Computed values

Crystal	System	Theory	Remark	Δ‡G at 80 °C (greatest increase from the reactants or any preceding local minimum) [kJ mol⁻¹]	lg(k/s⁻¹) per bond from Eyring theory at 80 °C and c(preassociated etchant) = 1 mol/L	Δ‡G at 160 °C (greatest increase from the reactants or any preceding local minimum) [kJ mol⁻¹]	lg(k/s⁻¹) per bond from Eyring theory at 160 °C and c(preassociated etchant) = 1 mol/L
the aqueous cleavage of the Si-O bond of Si(OSiH3)2(OH)-OSiH3 (a cluster model of SiO2) by H2SO4	3 further explicit waters, etchant at 1 mol/L, its parts already together, associative path	ωB97M-V/SMD//B3LYP-D4	this method missed its lab check; the change with temperature is unreliable	80.8	0.9	98.5	1.1